{"formula": "amorphous Ta₂O₅ with 4.7 OH/nm²", "case": "reaction [C6H5N]H* + Hf(NMe2)4 → [C6H5N]Hf(NMe2)3* + HNMe2 (Hf(NMe2)4 = tetrakis(dimethylamido)hafnium) at a full inhibitor layer of aniline (bound by aniline + OH* → C6H6N* + H2O; 3.9 per nm²), less one molecule per cell,, 1.27 nm² cell", "xc": "HSE06-D3(BJ)//r2SCAN+rVV10", "remark": "not checked against measurements; one patch of a glass that a learned potential made; the slab has a lower form", "reaction energy from the separated reactants to the adsorbed products [eV]": -0.52, "ΔEr for non-interacting reactants going to non-interacting products [eV]": -0.26}
{"formula": "α-cristobalite SiO₂(101) with OSi(CH3)3 and OH surface densities of 2.4 and 2.4 nm⁻², respectively", "case": "band of the symmetric Si-C stretch of CH3 bonded to Si (mixed with the motion of the slab's own bonds; 4 modes per cell), 1.6 nm² cell", "xc": "rev-vdW-DF2", "remark": "not checked against measurements; one of several forms of this termination; less sure, as it couples to atoms that were held", "IR band intensity per simulation cell (electric field along the surface normal) [km/mol]": 15}
{"formula": "clean C54-TiSi₂(001) slab", "case": "surface Si atom (bonded to H, Si and 4 Ti; level with the adsorbate-free surface's top heavy atom) beside reacted trisilylamine (split into H8NSi3 (on Si and Ti) and H (on Si and Ti)), coverage 0.64 per nm²", "xc": "RPBE ΔSCF on r2SCAN+rVV10 geometries", "remark": "its lab check passed, but had no case like this; the thin slab distorts; the surface is metastable, as it has a lower form; other products may be lower", "Si 2p3/2 XPS peak position on a Fermi-referenced binding-energy scale calibrated with one measured line [eV]": 99.55, "EB(Si 2p3/2) − EB(substrate Si 2p3/2) [eV]": 0.47}
{"formula": "gaseous W(CO)4(N2)", "case": "name: tetracarbonyl(dinitrogen)tungsten", "xc": "ωB97M-V//ωB97X-D3(BJ)", "remark": "not checked against measurements; far from the other functionals", "IP_vert [eV]": 7.86, "adiabatic ionization potential [eV]": 7.70}
{"formula": "adsorbate-free cubic-phase TaN(100) with structural distortion", "case": "surface Ta atom (bonded to 5 N, and to 2 C of the adsorbate; 0.6 Å below the adsorbate-free surface's top heavy atom; one of 2 alike) beside intact adsorbed pyridine, coverage 0.65 per nm²", "xc": "r2SCAN on r2SCAN+rVV10 geometries", "remark": "the thin slab distorts; the surface is metastable, as it has a lower form", "ground-state QTAIM charge of Ta [e]": 1.85, "Ta Bader charge (core-hole state, incl. hole charge) [e]": 1.35, "range (max − min) of Ta 4f7/2 shifts over like atoms in the initial-state approximation [eV]": 0.09}
{"formula": "free pair of neutral lithium and iodine atoms", "case": "lowest electronic state found, relative to the separate atoms", "xc": "scalar-relativistic LDA", "remark": "not checked against measurements", "two-body interaction energy at 0.8 Å separation [eV]": 86.52, "two-body interaction energy at 0.9 Å separation [eV]": 56.01, "two-body interaction energy at 1 Å separation [eV]": 37.47, "two-body interaction energy at 1.1 Å separation [eV]": 25.54, "two-body interaction energy at 1.2 Å separation [eV]": 17.29, "two-body interaction energy at 1.3 Å separation [eV]": 11.23}
{"formula": "gaseous Hf(MeCp)2Me⁻", "case": "singlet, anion of: methylbis(methylcyclopentadienyl)hafnium", "xc": "ωB97X-D3(BJ)", "center-to-ligand d_min(Hf–C) [Å]": 2.332, "longest centre–ligand distance r_max(Hf–C) [Å]": 2.557, "C-Hf-MeCp angle [degrees]": 110, "MeCp-Hf-MeCp angle [degrees]": 140}
{"formula": "Rh(CH₂CHCH₂)₃ adsorbed on the Rh(111) surface", "xc": "RPBE//rev-vdW-DF2", "remark": "the same calculation in rev-vdW-DF2 missed its lab check", "ΔE_ads (negative for stable adsorption) [eV]": 0.18, "energy of formation from Rh(s), CH₄(g) and H₂(g) [eV]": 11.68}